DFT results

Formula & Space group & System & Theory & Remark & Result \\
\hline
Ru(0001), with a quarter layer of O in hcp hollows (2×2) & - & Cl atom (bonded to Hf, and to Ru of the surface; one of 2 alike) of intact adsorbed HfCp2Cl2, coverage 0.99 per nm² & r2SCAN on r2SCAN+rVV10 geometries & - & ground-state QTAIM charge of Cl -0.60 e; Bader atomic charge q(Cl) in the core-hole final state, hole charge counted -0.04 e; adsorbate's uptake of Bader electrons in response to core ionisation (overstates the charge transfer) 0.48 \\
InGaZnO4 in non-crystalline form & - & reaction Ga-O + H2 → Ga-H + H-O of one molecule with one Ga-O bond, one site selected for a low-lying product, d(Ga–O) = 1.84 Å, attacked Ga with 4 O neighbors, leaving O with 2 Ga and 1 Zn, ∠ at O = 89° and 96° from this bond & r2SCAN+rVV10 & this method missed its lab check on reaction energies; a learned potential made the glass; other bonds change too; the search is unsure in glasses with a metal; reducing the cations instead may be far more favourable & ΔG of reaction at 25 °C, 1 bar per gas 0.39 eV; ΔG of reaction at 400 °C, 1 bar per gas 0.89 eV; ΔG of reaction at 900 °C, 1 bar per gas 1.57 eV \\
cubic Cu & #225 & uniaxial tension along [100] superimposed on a constant hydrostatic pressure of 8 GPa, other stress components relaxed, stress and strain relative to the hydrostatic state & r²SCAN & - & lateral strain ε_lat normal to the plane containing the load axis and [010] at 1% longitudinal tensile strain -0.4 %; lateral strain ε_lat normal to the plane containing the load axis and [010] at 2.5% longitudinal tensile strain -1.0 %; lateral strain ε_lat normal to the plane containing the load axis and [010] at 5% longitudinal tensile strain -1.9 %; lateral strain ε_lat normal to the plane containing the load axis and [010] at 7.5% longitudinal tensile strain -2.7 % \\
w-Zn0.67Mg0.33O with 2.08% Zr and 2.08% compensating vacancies on the cation sublattice & - & zero pressure, one Zn30Mg16ZrO48 SQS & r2SCAN+rVV10 & - & mean in-plane Born effective charge of O (plane normal to c) -1.97 e; average cc component of the Born effective charge tensor of O -2.05 e \\
interstitial H in amorphous In-Ga-Zn oxide (In:Ga:Zn = 2:1:3) & - & 162-atom sample no. 4 & r2SCAN + transition-state theory & a learned potential made the glass; the activation energy is too high, to judge by measurements & log₁₀ Dq (cm² s⁻¹), q = +1, at 100 °C -17.4; log₁₀ Dq (cm² s⁻¹), q = +1, at 200 °C -14.0; log₁₀ Dq (cm² s⁻¹), q = +1, at 300 °C -11.8; log₁₀ Dq (cm² s⁻¹), q = +1, at 400 °C -10.3 \\
protonation of adsorbed acac by H2O2* to form Hacac* and OOH* on Ir(111) & - & Hacac: acetylacetone (enol), acac: acetylacetonate & RPBE//rev-vdW-DF2 & a lower minimum lies just before the saddle; the top lies below the separated reactants or products & barrier height from the separately adsorbed reactants 0.10 eV \\
trimethyl(pyrrolidino)silane adsorbed on bare Co(0001) & - & adsorbed without dissociation, 0.68/nm² & r2SCAN+rVV10 & at best metastable, as a reacted form is lower in r2SCAN+rVV10 & deformation energy of the surface 0.27 eV; adsorbate deformation energy 0.30 eV; interaction energy of the deformed adsorbate and surface -1.75 eV; non-local van der Waals contribution to the adsorption energy -0.77 eV \\
perovskite CaTiO3 with 1 Y for Ti and 1 Nb for Ti in 8 formula units & - & lowest arrangement found, stress-free, space group P1, pseudocubic axes a ≤ b ≤ c & r2SCAN+rVV10 & not checked against measurements; the cell is polar, so this may be a frozen ferroelectric's response; includes local shifts around the defects & polarization P from ionic displacements and formal charges 6.0 μC/cm2 \\
a-HfO2 (6.7 OH/nm²) & - & reaction O-H* + Ru(EtCp)2 → O-Ru(EtCp)* + EtCpH (Ru(EtCp)2 = bis(ethylcyclopentadienyl)ruthenium) at a full inhibitor layer of acetic acid (bound by AcOH + OH* → C2H3O2* + H2O; 6.7 per nm²), less one molecule per cell,, 10 Pa gas pressure, 1.19 nm² cell & transition-state theory on HSE06-D3(BJ)//r2SCAN+rVV10 & not checked against measurements; a surface atom is drawn up, over an unknown barrier; an unconfirmed saddle; one patch of a glass that a learned potential made; other bonds change too; with estimated vibrations & log10 of the site-normalised net rate (s⁻¹) at 150 °C, parallel reactions not considered -28.6; log10 of the site-normalised net rate (s⁻¹) at 250 °C, parallel reactions not considered -23.4; log10 of the site-normalised net rate (s⁻¹) at 350 °C, parallel reactions not considered -20.0 \\
NF3 adsorbed on bare monoclinic ZrO2(-111) & - & coverage 0.75 per nm², reacted: split into NO (with O from the surface, unbound) and 3 × F (on Zr), 3 F-N bonds opened & r2SCAN+rVV10 & not checked against measurements; other products may be lower & reactive adsorption energy from the gas (negative if exothermic) -6.00 eV \\
the reaction Ru(Me-amd)2(CO)2(g) + SiH4(g) → RuSi(s) + 2 CH3NCCH2(g) + 2 HCN(g) + 2 CO(g) + 5 H2(g) & - & Me-amd: N,N'-dimethylacetamidinate & rev-vdW-DF2 & this method missed its lab check, putting depositions too far uphill & ΔE_rxn (electronic) 7.60 eV; Gibbs free energy change at 200 °C for gaseous reactants and products each at 1 bar 0.44 eV; Gibbs free energy change at 300 °C for gaseous reactants and products each at 1 bar -0.81 eV; Gibbs free energy change at 400 °C for gaseous reactants and products each at 1 bar -2.07 eV \\
HfO2:In,Nb (3.12 and 3.12 cat%, respectively) in the monoclinic P21/c phase & - & zero pressure, one Hf30InNbO64 SQS & r²SCAN & not checked against measurements & average high-frequency dielectric constant ε∞ 4.60 \\